DFT results

formula & functional & remark & theoretical E$_g$ (with band tails) [eV] \\
\hline
silicon tantalum oxynitride glass (Si$_{0.61}$Ta$_{0.39}$O$_{1.238}$N$_{0.638}$) & HSE & a learned potential made the glass & 3.32 \\
Si$_{0.51}$Mg$_{0.33}$Y$_{0.16}$O$_{1.59}$ glass & r²SCAN & a learned potential made the glass & 4.52 \\
Si$_{0.56}$La$_{0.38}$Mg$_{0.06}$O$_{1.75}$ glass & HSE & a learned potential made the glass & 5.61 \\
silicon aluminum oxynitride glass (Si$_{0.63}$Al$_{0.37}$O$_{1.298}$N$_{0.345}$) & HSE & a learned potential made the glass & 4.92 \\
Si$_{0.69}$La$_{0.25}$Ti$_{0.06}$O$_{1.88}$ glass & HSE & a learned potential made the glass & 5.41 \\
Si$_{0.39}$Y$_{0.39}$Ta$_{0.22}$O$_{1.92}$ glass & HSE & a learned potential made the glass & 5.19 \\
amorphous Si58Sr42 oxide & HSE & a learned potential made the glass & 5.27 \\
silicon magnesium oxynitride glass (Si$_{0.82}$Mg$_{0.18}$O$_{1.585}$N$_{0.157}$) & r²SCAN & a learned potential made the glass & 4.22 \\
Al$_{0.55}$Sr$_{0.31}$Si$_{0.14}$O$_{1.42}$ glass & HSE & a learned potential made the glass & 4.89 \\
Si$_{0.83}$Al$_{0.17}$O$_x$ glass & r²SCAN & a learned potential made the glass & 4.94 \\
Si$_{0.55}$Ta$_{0.45}$O$_{2.23}$ glass & HSE & a learned potential made the glass & 5.14 \\
Si$_{0.6}$Al$_{0.24}$Ti$_{0.1}$La$_{0.06}$O$_{1.85}$ glass & r²SCAN & a learned potential made the glass & 3.20 \\